First-principles data

formula & system & functional & remark & result \\
\hline
gaseous pyrrolidine & - & ωB97X-D3(BJ) & - & zero point energy (ZPE) 3.560 eV \\
gaseous SnH3(NHMe)⁻ & doublet, anion of: trihydrido(methylamido)tin & ωB97X-D3(BJ) & the ion is at best metastable & zero point energy (ZPE) 1.902 eV \\
gaseous GaMe(OtBu) & name: (tert-butoxo)(methyl)gallium & ωB97X-D3(BJ) & - & zero point energy (ZPE) 4.391 eV \\
gaseous InH(OMe)2⁻ & doublet, anion of: hydridodimethoxoindium & ωB97X-D3(BJ) & - & zero point energy (ZPE) 2.346 eV \\
gaseous ZrHF3 & name: trifluorohydridozirconium & ωB97X-D3(BJ) & - & zero point energy (ZPE) 0.331 eV; lowest harmonic vibrational frequency 164 1/cm; largest harmonic wavenumber 1758 1/cm \\
gaseous ZrCl4(CO)⁻ & doublet, anion of: carbonyltetrachlorozirconium & ωB97X-D3(BJ) & - & zero point energy (ZPE) 0.314 eV; lowest harmonic vibrational frequency 30 1/cm; largest harmonic wavenumber 2012 1/cm \\
gaseous OsCl3 & name: osmium trichloride & ωB97X-D3(BJ) & - & zero point energy (ZPE) 0.094 eV \\
gaseous AlFI⁺ & singlet, cation of: fluoroiodoaluminium & ωB97X-D3(BJ) & - & zero point energy (ZPE) 0.103 eV \\
gaseous TaClBr2⁺ & doublet, cation of: dibromochlorotantalum & ωB97X-D3(BJ) & - & zero point energy (ZPE) 0.082 eV \\
gaseous iPr & name: isopropyl radical & ωB97X-D3(BJ) & - & zero point energy (ZPE) 2.409 eV \\
gaseous MoCl5(NCO) & name: pentachloro(isocyanato)molybdenum & ωB97X-D3(BJ) & - & zero point energy (ZPE) 0.558 eV \\
gaseous MeCH=NH & name: ethanimine & ωB97X-D3(BJ) & - & zero point energy (ZPE) 1.881 eV; lowest harmonic vibrational frequency 186 1/cm; largest harmonic wavenumber 3494 1/cm \\
gaseous SiOI2⁺ & doublet, cation of: diiodooxosilicon & ωB97X-D3(BJ) & - & zero point energy (ZPE) 0.136 eV \\
gaseous RhS & name: rhodium monosulfide & ωB97X-D3(BJ) & - & zero point energy (ZPE) 0.032 eV; vibrational frequency (harmonic) 524 1/cm \\
gaseous Zr(OtBu)4⁻ & doublet, anion of: tetrakis(tert-butoxo)zirconium & ωB97X-D3(BJ) & the ion is at best metastable & zero point energy (ZPE) 13.644 eV \\
gaseous ZrMeF3⁻ & doublet, anion of: trifluoro(methyl)zirconium & ωB97X-D3(BJ) & - & zero point energy (ZPE) 1.052 eV; lowest harmonic vibrational frequency 96 1/cm; largest harmonic wavenumber 3097 1/cm \\
gaseous C2F3Cl & name: chlorotrifluoroethylene & ωB97X-D3(BJ) & - & zero point energy (ZPE) 0.558 eV; lowest harmonic vibrational frequency 174 1/cm; largest harmonic wavenumber 1885 1/cm \\
gaseous HfCl4(NH3)⁺ & doublet, cation of: amminetetrachlorohafnium & ωB97X-D3(BJ) & - & zero point energy (ZPE) 1.199 eV \\
gaseous GeOI2⁺ & doublet, cation of: diiodooxogermanium & ωB97X-D3(BJ) & - & zero point energy (ZPE) 0.106 eV \\
gaseous P(vinyl) & name: vinylphosphorus & ωB97X-D3(BJ) & - & zero point energy (ZPE) 1.156 eV; lowest harmonic vibrational frequency 624 1/cm; largest harmonic wavenumber 3278 1/cm \\
gaseous WOF4(AsH3)⁺ & doublet, cation of: (arsine)tetrafluorooxotungsten & ωB97X-D3(BJ) & - & zero point energy (ZPE) 1.002 eV \\
gaseous GeMeBr2⁻ & singlet, anion of: dibromo(methyl)germanium & ωB97X-D3(BJ) & - & zero point energy (ZPE) 1.023 eV; lowest harmonic vibrational frequency 77 1/cm; largest harmonic wavenumber 3151 1/cm \\
gaseous Ru(CO)2(PF3) & name: dicarbonyl(trifluorophosphine)ruthenium & ωB97X-D3(BJ) & - & zero point energy (ZPE) 0.747 eV \\
gaseous Cu(OiPr) & name: isopropoxocopper & ωB97X-D3(BJ) & - & zero point energy (ZPE) 2.653 eV \\